Calculations on an In atom (bonded to 5 O and 1 H; to 6 O without the defect; 2.15 Å from the defect) at an O vacancy holding two H (charge 0; as two H on metals; the missing O was bonded to 2 In, 1 Ga and 1 Zn; nearest metals Ga at 1.7 Å, Zn at 2.1 Å, In at 2.5 Å, In at 2.8 Å and Ga at 2.9 Å) in amorphous InGaZnO4 of low density (5.53 g/cm³) with DFT (r2SCAN) (remark: not checked against measurements; a learned potential made the glass; with the core hole its sign may differ) yield an initial-state In 1s binding-energy shift (relative to its element's mean in the defect-free film) of 0.35 eV and an initial-state In 1s binding-energy shift (relative to the same atom without the defect) of 0.18 eV.